Calculated properties

dehydrated amorphous SiO2 with strained, exposed Si sites and 1.4 free OH/nm², Cl atom (in Cl3Zr; bonded to Zr; one of 3 alike) of reacted ZrCl4 (split into Cl3Zr (on O) and Cl (on Si)), surface coverage 0.69 nm⁻²
functional: r²SCAN ΔSCF on r²SCAN+rVV10 geometries
remark: not checked against measurements; one small patch, and a learned potential made the glass; the surface is metastable, as it has a lower form; other products may be lower
Cl 2p3/2 XPS chemical shift referenced to the Cl atom bonded to Zr in the free ZrCl4 molecule: -0.78 eV
initial-state contribution to the chlorine 2p3/2 chemical shift from chlorine bonded to zirconium in ZrCl4 vapour: -0.22 eV
final-state contribution to the Cl 2p3/2 core-level shift relative to Cl bonded to Zr in gas-phase ZrCl4: -0.56 eV

Ir(111) with a quarter monolayer of O adsorbed at fcc hollows in a (2×2) pattern, Cl atom (bonded to Si; one of 3 alike) of intact adsorbed SiCl4, surface coverage 0.98 nm⁻²
functional: RPBE ΔSCF on r²SCAN+rVV10 geometries
remark: not checked against measurements; at best metastable, as a reacted form is lower
Cl 2p3/2 binding energy plus the adsorbate-free surface's work function minus the 2p3/2 binding energy of Cl bonded to Si in gaseous SiCl4: -1.01 eV

pristine NiAl(110), Cl atom (bonded to Al and 2 Ni of the surface) of reacted SiHCl3 (split into Cl2HSi (on Ni) and Cl (on Al and Ni)), surface coverage 1.08 nm⁻²
functional: PBEsol ΔSCF on r²SCAN+rVV10 geometries
remark: not checked against measurements; other products may be lower
Cl 2p3/2 binding energy plus the adsorbate-free surface's work function minus the 2p3/2 binding energy of Cl bonded to Si in gaseous SiHCl3: -2.82 eV

Ru(0001), with a quarter layer of O in hcp hollows (2×2), Cl atom (in Cl3Hf; bonded to Hf) of the adsorbed product of the step HfCl4 → HfCl3* + Cl*, coverage 0.99 per nm²
functional: r²SCAN ΔSCF on r²SCAN+rVV10 geometries
remark: not checked against measurements; the product may have lower forms
Cl 2p3/2 binding energy plus the adsorbate-free surface's work function minus the 2p3/2 binding energy of Cl bonded to Hf in gaseous HfCl4: -2.84 eV
initial-state contribution to the Cl 2p3/2 core-level shift relative to Cl bonded to Hf in gas-phase HfCl4, with the work function of the adsorbate-free surface added: -0.97 eV
final-state relaxation contribution to the Cl 2p3/2 chemical shift from chlorine bonded to hafnium in the free HfCl4 molecule, vacuum-referenced by adding the adsorbate-free surface's work function: -1.87 eV

bare Cu(111), Cl atom (in C3H7Cl2Si; bonded to Si, and to Cu of the surface) of reacted Si(nPr)Cl3 (split into C3H7Cl2Si (on Cu) and Cl (on Cu)), coverage 1.14 per nm²
functional: r²SCAN ΔSCF on r²SCAN+rVV10 geometries
remark: not checked against measurements; other products may be lower
core-level Cl 2p3/2 binding-energy shift (relative to Cl bonded to Si in gaseous Si(nPr)Cl3, after adding the adsorbate-free surface's work function): -2.31 eV
initial-state part of the Cl 2p3/2 shift (relative to Cl bonded to Si in gaseous Si(nPr)Cl3, after adding the adsorbate-free surface's work function): 0.29 eV
final-state (screening) part of the Cl 2p3/2 shift (relative to Cl bonded to Si in gaseous Si(nPr)Cl3, after adding the adsorbate-free surface's work function): -2.60 eV

amorphous Al2O3 with 7.2 F per nm², Cl atom (bonded to Al of the surface) of reacted BCl3 (split into BCl2 (on O) and Cl (on Al)), coverage 0.90 per nm²
functional: PBEsol ΔSCF on r²SCAN+rVV10 geometries
remark: not checked against measurements; one small patch, and a learned potential made the glass; the surface is metastable, as it has a lower form; other products may be lower
Cl 2p3/2 XPS chemical shift referenced to the Cl atom bonded to B in the free BCl3 molecule: -1.51 eV

bare Si(100) slab with p(2×2) dimer buckling, Cl atom (in Cl3Si; bonded to Si; one of 3 alike) of reacted SiCl4 (split into Cl3Si (on Si) and Cl (on Si)), surface coverage 0.85 nm⁻²
functional: PBEsol ΔSCF on r²SCAN+rVV10 geometries
remark: not checked against measurements; other products may be lower
Cl 2p3/2 XPS chemical shift referenced to the Cl atom bonded to Si in the free SiCl4 molecule: -1.97 eV

hydroxylated monoclinic HfO2(-111), with 2.3 terminal OH and 2.3 bridging OH per nm², Cl atom (in ClSi; bonded to Si, and to Hf of the surface) of reacted SiCl2 (split into ClSi (on Hf and O) and Cl (on Hf)), coverage 0.76 per nm²
functional: r²SCAN ΔSCF on r²SCAN+rVV10 geometries
remark: not checked against measurements; other products may be lower
Cl 2p3/2 XPS chemical shift referenced to the Cl atom bonded to Si in the free SiCl2 molecule: -1.85 eV
initial-state contribution to the chlorine 2p3/2 chemical shift from chlorine bonded to silicon in SiCl2 vapour: -0.42 eV
final-state contribution to the Cl 2p3/2 core-level shift relative to Cl bonded to Si in gas-phase SiCl2: -1.43 eV